Formula; Symmetry; Functional; Imaginary part of the interband dielectric function at 3 eV; Imaginary part of the interband dielectric function at 5 eV
orthorhombic ZrPd3Au4; No. 71; DFT-r2SCAN; 13; 6.6